DFT results

A vacancy of O in hexagonal La2O3 in P-3m1 (on the O site with 6 La neighbours at a mean 2.73 Å, net spin 0 μB at charge 0 and 1 μB at charge -1) was studied in r2SCAN meta-GGA (remark: one charge is never the lowest (negative U); one charge would lose its carrier to a band), where its mass-weighted displacement ΔQ between the charge states (0/-1) equals 2.33 amu^½ Å and its largest displacement of an atom between the charge states (0/-1) equals 0.09 Å.
Within r2SCAN meta-GGA, an Ir_i center in α-Al2O3 in R-3c (net spin moment: 0 μB for charge +3, 1 μB for charge +2, metastable defect configuration for charge +3) (remark: the same atoms are lower as another defect) is found to have a mass-weighted displacement ΔQ between the charge states (+3/+2) of 1.84 amu^½ Å and a largest displacement of an atom between the charge states (+3/+2) of 0.22 Å.